First-principles data

With PET-OMat-S (machine-learned potential), we obtain for rhombohedral ZnInAsTe in R3m, rhombohedral a volume per atom of 30 Å³/atom.
Calculations on tetragonal Zr2RuZn in P4/mmm, tetragonal with GGA-PBEsol yield a volume per atom of 17 Å³/atom.
Calculations on cubic Ca3PCl3 with GGA-PBEsol yield a G_VRH of 28.81 GPa, a VRH Young's modulus of 70.86 GPa, a stiffness matrix element C11 of 103.9 GPa, a stiffness matrix element C12 of 13.55 GPa, a stiffness matrix element C44 of 21.14 GPa and a Poisson's ratio (Hill) of 0.230.
With AM05, we obtain for the point defect V_{Cd}⁰ (site 3 of 3) in triclinic Cd3B2O6 in P-1, triclinic (44-site supercell) a calculated widest band gap in the vicinity of the Fermi level of 1.964 eV and a calculated occupied-unoccupied gap of 0.000 eV.
Calculations on the point defect S_{P} (next to 4 Al) in tetragonal GaAlPSb in P-4m2, tetragonal (substitution level 1/8) with LAK (remark: doubtful: it includes the strain energy of another functional's geometry) yield an energy of substitution of 0.5 eV.
Calculations on tetragonal NaZnSb in P4/nmm, tetragonal (-1.5% biaxial strain in the (001) plane) with GGA-PBEsol yield an average DOS within approximately ±0.4 eV of the Fermi level of 0.116 states/eV per atom.
Calculations on the point defect Tl_{Si} in pyrite-type SiN2 (substitution level 1/16) with r2SCAN meta-GGA yield a lattice parameter a of 4.499 Å, an average distance from the impurity site to the 6 nearest atoms of 2.153 Å and a ΔV_atom/V_atom of 4.045 %.
With r²SCAN+D3(BJ), we obtain for a two-dimensional structure of rhombohedral NiSe in R-3m, rhombohedral (4 layers thick) an energy of cleavage of 0.6 J/m2.
Calculations on the point defect Al_{P}⁰ (next to 4 Al) in monoclinic In2Al3P2As3 in Cm, monoclinic (30-site supercell) with r²SCAN+D3(BJ) yield a calculated occupied-unoccupied gap of 0.000 eV.
With r²SCAN+SOC, we obtain for the (100) facet of orthorhombic Ba3Pd2Ga2 in Immm, orthorhombic (film thickness 8.7 Å) a vacuum work function of 2.6 eV.
With LDA+U, we obtain for a two-dimensional structure of monoclinic Ca2MnBr6 in C2/m, monoclinic (2 layers thick) a largest atomic spin magnetic moment of 4.603 μB.
With HSE06 hybrid DFT, we obtain for WMoSe3Te in P-6m2 a calculated widest band gap in the vicinity of the Fermi level of 0.949 eV and a calculated occupied-unoccupied gap of 0.949 eV.
Calculations on trigonal BeTlSbCl6 in P3, trigonal with HSE12s yield a calculated band gap Eg of 4.7 eV.
Calculations on the (11-20) surface of NaGeP in P63mc (10.9 Å film) with SevenNet-l3i5 (machine-learned potential) yield a surface energy of 0.5 J/m2.
With MGGAC, we obtain for the (11-20) surface of Ti6NO2 in P-31m (7.7 Å film) a vacuum work function of 3.6 eV.
Calculations on a neutral Al vacancy in CrFe2Al in P4/mmm (32-atom cell) with BEEF-vdW yield an average DOS within approximately ±0.4 eV of the Fermi level of 1.094 states/eV per atom, a spin polarisation in the vicinity of the Fermi level of 27.90 %, a total spin magnetic moment of the cell of 5.232 μB and a largest atomic spin magnetic moment of 1.014 μB.
With r2SCAN meta-GGA, we obtain for the point defect H_{i}⁰ in hexagonal Y2Fe3Al in P6_3/mmc, hexagonal (36-atom cell, chemical potentials of the pure elements) (remark: doubtful) a formation energy of -0.6 eV.
Calculations on a neutral Pd-on-Ta antisite in TaPdZn2 in P4/mmm (32-atom cell, from the pure elements) with OFR2 (remark: doubtful: it includes the strain energy of another functional's geometry) yield a formation energy of -0.3 eV.
With MACE-MPA-0 (machine-learned potential), we obtain for the (110) facet of tetragonal SrZrPd2 in P4/mmm, tetragonal (film thickness 7.2 Å) a surface energy of 0.8 J/m2.
Calculations on Sc2IrCo in Fm-3m with PET-OMat-S (machine-learned potential) yield a volume per atom of 16 Å³/atom.
Calculations on tetragonal HfPdCu in P4/nmm, tetragonal with HSE06 hybrid DFT yield an average DOS within approximately ±0.4 eV of the Fermi level of 0.263 states/eV per atom.
With r2SCAN meta-GGA, we obtain for the (101) facet of tetragonal BaLa2O2 in I4/mmm, tetragonal (film thickness 12.2 Å) an average DOS within approximately ±0.2 eV of the Fermi level of 0.928 states/eV per atom.
Calculations on orthorhombic Ba3Pd3Ga2SiGe6 in Fmm2, orthorhombic with GGA-PBEsol yield a volume per atom of 21 Å³/atom.
With HSE06 hybrid DFT, we obtain for the point defect Mo_{Cd} in chalcopyrite CdSiAs2 (substitution level 1/8) (remark: doubtful) a calculated widest band gap in the vicinity of the Fermi level of 1.007 eV. Experiment gives undoped CdSiAs2 (chalcopyrite, I-42d) a band gap of 1.51 eV.